DFT results

compound; space group; theory; shortest Cr–neighbor distance in the first coordination shell [Å]; maximum first-shell Cr–neighbour separation r_max [Å]
CrCo2; Cm; DFT (PBEsol); 2.410; 2.515